Computed values

interstitial O in amorphous InGaZnO4 (cooled at 3 K/ps), charge -2, as an oxide ion, with O bonded to Ga at 1.96 Å, Zn at 1.97 Å, In at 2.11 Å by r2SCAN (remark: a learned potential made the glass) -> ω_max of the defect (harmonic, host fixed) 571 1/cm, Bader charge of that O -1.32 e